CoTiO3 (R-3); r²SCAN; computed E_gap (HOMO-LUMO) 0.995 eV
Pb2Sn4Se3Te3 (P2/m); optB88-vdW; computed E_gap (HOMO-LUMO) 0.051 eV
Ga4Al3As7 (R3m), neutral As vacancy (site 6 of 7), 56-atom cell; DFT-LDA (remark: doubtful: the moment doesn't fit the electron count, so bands are partly filled on this k-mesh); computed E_gap (HOMO-LUMO) 0.000 eV
high-temperature clinoenstatite (MgSiO3) (C2/c), O-site N (NO) (3-fold site), 8.33% N doping; HSE06@PBE; computed E_gap (HOMO-LUMO) 2.975 eV; total spin moment per cell 1 μB; maximum local spin moment 0.284 μB
WMoSe4 (P-6m2), Sb substituting for W, 1 in 4; PBE0 (remark: doubtful: the step to a band edge, which was taken from another method's bands, may not hold here); computed E_gap (HOMO-LUMO) 0.000 eV
SnSi3C4 (Amm2), C-site As (AsC) (next to 2 Si and 2 Sn), 1 out of 16; PBE+D3; computed E_gap (HOMO-LUMO) 0.000 eV
ThGa2 (I41/amd), Ga-site In (InGa), 25% In-doped, under +1.6% (001) epitaxial strain; GGA-PBEsol; computed E_gap (HOMO-LUMO) 0.000 eV
In2Ga2N3As (Pm); RPBE; computed E_gap (HOMO-LUMO) 0.000 eV
trigonal Te, neutral single vacancy (VTe), calculated in a cell of 27 atoms; LAK; computed E_gap (HOMO-LUMO) 0.000 eV
Sc4AlN5 (C2/m); DFT-LDA; computed E_gap (HOMO-LUMO) 0.155 eV
LaY2LuO6 (P3m1), Lu-site Sn (SnLu), 1 out of 4; B3LYP; computed E_gap (HOMO-LUMO) 1.422 eV
Bi2Te2Se (P2/m), Te-site I (ITe) (site 2 of 3), 25% I doping; PBEsol+D3; computed E_gap (HOMO-LUMO) 0.000 eV
Si6Ge5Sn (P1), neutral vacant Si site (VSi) (site 4 of 6), calculated in a cell of 24 atoms; WC; computed E_gap (HOMO-LUMO) 0.000 eV
Hg4TeS3 (P-43m); DFT-LDA; computed E_gap (HOMO-LUMO) 0.000 eV
MgHg2SeTe2 (P3m1), Ag substituting for Hg (next to 3 Se and 1 Te), 12.5% Ag; r²SCAN; computed E_gap (HOMO-LUMO) 0.000 eV
Sn4S5Se3 (P1), S-site Sb (SbS) (site 5 of 5), 1 out of 10; r²SCAN+D3(BJ); computed E_gap (HOMO-LUMO) 0.000 eV